formula & system & method & remark & solution energy (relative to the free gas, negative if bound) [eV] \\
\hline
ZrSiO4 in non-crystalline form & one Ar atom, deepest energy well in a single cell, centered 2.78 Å from the closest atom of the undisturbed matrix, with a closest contact of 2.94 Å between Ar and O & rev-vdW-DF2 on r2SCAN+rVV10 geometries & not checked against measurements; a learned potential made the glass & -0.04 \\